Si(100)-(2×1), with one H on each dimer atom, etch step (*Si)2(*SiH)Si• + FNO(g) → (*Si)2(*SiH)SiF + NO(g) (the dangling bond taking F from FNO), 1.18 nm² cell by HSE06-D3(BJ)//r2SCAN+rVV10 (remark: not checked against measurements; other bonds change too) -> relative energy of the separated products (separated reactants = 0) -3.00 eV, reaction energy from separated reactants to adsorbed products -4.46 eV, desorption energy E_des of the volatile product 1.46 eV
CH3CH2I* → CH3CHI* + H* on Ru(0001) precovered with 2.9 CH2CHCH2/nm², 1.02 nm² surface supercell by RPBE//rev-vdW-DF2 (remark: not checked against measurements; an adsorbed state may be short-lived) -> reaction energy for separately adsorbed reactants and products 0.93 eV